* CoSi2 (I4/mcm, No. 140): r2SCAN+rVV10 density of states within about 0.2 eV of the Fermi energy 0.318 states/eV per atom